compound & space group & system & method & remark & result \\
\hline
SrLaPt2P2 & P-3m1 & (11-20) surface, 6.2 Å film & MACE-MPA-0 (machine-learned potential) & - & surface energy 1.07 J/m2 \\
CaPtSn & P-62m & (10-10) surface, 12.7 Å film & PET-OMat-S (machine-learned potential) & - & surface energy 0.84 J/m2 \\
tetragonal Ga$_{4}$In$_{3}$ZnBa$_{2}$ & P-4m2 & neutral Ga monovacancy (site 1 of 3), 30-atom cell & r2SCAN & - & density of states within about 0.4 eV of the Fermi level 0.339 states/eV per atom \\
VAgAl2 & P4/mmm & (110) surface, 5.8 Å film & r2SCAN & doubtful & surface energy 1.48 J/m2 \\
hexagonal hafnium diboride & - & - & HSEsol & - & density of states within about 0.4 eV of the Fermi level 0.076 states/eV per atom \\
Ba2Pt6SiAs & R-3m & - & MACE-MPA-0 (machine-learned potential) & - & bulk modulus 113 GPa \\
tetragonal Be$_{2}$RaP$_{2}$ & I4/mmm & (1 0 0) face, 9.4 Å film & HISS & - & theoretical smallest direct gap 0.903 eV \\
AlGaS$_{3}$ & - & two-dimensional (2D) nanosheet & HSE12s & - & electron affinity 3.53 eV \\
orthorhombic Zn$_{4}$La & Cmcm & neutral La monovacancy, 30-atom cell, Zn-rich & r2SCAN & - & formation energy 2.06 eV \\
rhombohedral ordered Cd$_{0.2}$Zn$_{0.8}$S$_{0.4}$Se$_{0.6}$ & R3m & (11-20) face, 7.9 Å film & optB86b-vdW & - & theoretical smallest direct gap 1.820 eV \\
rhombohedral molybdenum disulfide & - & Y replacing Mo, 1 in 12 & optB88-vdW & doubtful: it includes the strain energy of another functional's geometry & substitution energy 0.23 eV \\
L12 CuAu$_{3}$ & - & Re replacing Cu, 1 in 8 & r2SCAN & - & density of states within about 0.4 eV of the Fermi level 0.434 states/eV per atom \\
trigonal CuNiCo$_{10}$ & P3m1 & - & PBEsol & - & lattice constant a 2.457 Å; lattice constant c 23.98 Å \\
trigonal CrMo$_{2}$NbN$_{4}$ & P3m1 & B replacing N (next to 6 Mo), 1 in 16 & HSE06 & - & substitution energy 0.09 eV \\
rhombohedral Al$_{2}$Ga$_{2}$BAs$_{5}$ & R3m & - & HSE06 & - & formation energy -0.32 eV/atom \\
orthorhombic CuBa$_{2}$Ge$_{3}$ & Fmmm & - & rev-vdW-DF2 & - & density of states within about 0.4 eV of the Fermi level 0.378 states/eV per atom \\